Formula, Symmetry, Case, Method, Remark, Result, measured
Sc5Hf3N8, R-3m, -, r2SCAN, -, density of states within about 0.4 eV of the Fermi level 0.198 states/eV per atom, -
Ba3Bi2O7, I4/mmm, +3% biaxial strain in the (001) plane, HSE06, -, density of states within about 0.4 eV of the Fermi level 0.118 states/eV per atom, -
Ba3SrTa4Ir4, I4mm, -, r2SCAN, -, density of states within about 0.4 eV of the Fermi level 0.818 states/eV per atom, -
U2Ru3Al, P6_3/mmc, -, HSE06, -, density of states within about 0.4 eV of the Fermi level 0.910 states/eV per atom, -
Pd2Au8InSn, P-1, "(001) plane strained biaxially by -2.25%, remaining dimensions unchanged", PBEsol, -, "density of states within about 0.4 eV of the Fermi level 0.312 states/eV per atom; mean in-plane stress, positive in tension -8.569 GPa", -
Ge9Si2C, P3m1, -, PBEsol, -, density of states within about 0.4 eV of the Fermi level 0.118 states/eV per atom, -
LuAu2, P6/mmm, -, BEEF-vdW, -, density of states within about 0.4 eV of the Fermi level 0.574 states/eV per atom, -
MnCo5Ga6, Immm, -, r2SCAN, -, density of states within about 0.4 eV of the Fermi level 0.454 states/eV per atom; spin polarisation near the Fermi level 1.36 %; largest spin moment on one atom 3.391 μB, -
La4Zn4Al3In, Pm, uniaxial strain ∥ [100]: -2.25%, r2SCAN+SOC, -, density of states within about 0.4 eV of the Fermi level 0.524 states/eV per atom, -
Hf2Zr2NbS10, P3m1, -0.5% biaxial strain in the (0001) plane, rev-vdW-DF2, -, "density of states within about 0.4 eV of the Fermi level 0.210 states/eV per atom; energy relative to the unstrained cell 0.552 meV/atom; mean in-plane stress, positive in tension -0.834 GPa", -
Cd3Zn3SeTe5, P2/m, -, PBEsol, -, density of states within about 0.4 eV of the Fermi level 0.376 states/eV per atom, -
Nb3Pd4Si4, Immm, -, r2SCAN, -, density of states within about 0.4 eV of the Fermi level 0.536 states/eV per atom; shear modulus (Hill average) 69.24 GPa; Young's modulus (Hill average) 185.0 GPa; Poisson's ratio (Hill average) 0.336; longitudinal speed of sound in a polycrystal 5.885 km/s; transverse speed of sound in a polycrystal 2.926 km/s, -
Ge5Si7C4, Pm, uniaxial strain ∥ [001]: +1%, r2SCAN, -, "density of states within about 0.4 eV of the Fermi level 0.066 states/eV per atom; energy relative to the unstrained cell 0.999 meV/atom; uniaxial stress, positive in tension 1.927 GPa", -
Y3Li4Ge4, Immm, -, vdW-DF-cx, -, density of states within about 0.4 eV of the Fermi level 0.255 states/eV per atom, -
Sc3Hf2NbIr6, Cmmm, -, LDA+SOC, -, density of states within about 0.4 eV of the Fermi level 0.636 states/eV per atom, -
Pt2BiN3, P21, -, HSE06, -, density of states within about 0.4 eV of the Fermi level 0.108 states/eV per atom, -
Rh4Au2Ni5, P-1, -, r2SCAN, -, density of states within about 0.4 eV of the Fermi level 1.106 states/eV per atom; spin polarisation near the Fermi level -39.64 %; largest spin moment on one atom 0.859 μB, -
MgHg2Hf3Ti3Ag3, Cmm2, uniaxial strain ∥ [010]: +1%, optPBE-vdW, -, density of states within about 0.4 eV of the Fermi level 0.664 states/eV per atom, -
ZrCoGe, Pnma, -1% uniaxial strain along [010], PBEsol, -, "density of states within about 0.4 eV of the Fermi level 0.718 states/eV per atom; energy relative to the unstrained cell 0.825 meV/atom; uniaxial stress, positive in tension -1.845 GPa", -
Mn3Pd5, P2/m, -, vdW-DF2, -, density of states within about 0.4 eV of the Fermi level 0.563 states/eV per atom; largest spin moment on one atom 3.643 μB, "Mn3Pd5 (orthorhombic, Cmmm): ordered moment 4.2 μB (powder, for Mn, one of two inequivalent Mn sites, neutron diffraction)"
V3Ru2, C2/c, on the lattice of V3Co2, PBEsol, -, density of states within about 0.4 eV of the Fermi level 0.964 states/eV per atom, -
NbMo3Se6Te2, P3m1, -, r2SCAN+rVV10, "doubtful: the average over energy may be far from the value at the Fermi level itself, and can even change the other way", density of states within about 0.4 eV of the Fermi level 0.256 states/eV per atom, -
FePd3Pt5, Imm2, (001)-layered antiferromagnetic order, HSE06, -, density of states within about 0.4 eV of the Fermi level 0.602 states/eV per atom; largest spin moment on one atom 3.875 μB, -
Nb2SeS, Cm, -2% (001) biaxial strain, MS-B86bl, -, density of states within about 0.4 eV of the Fermi level 0.625 states/eV per atom, -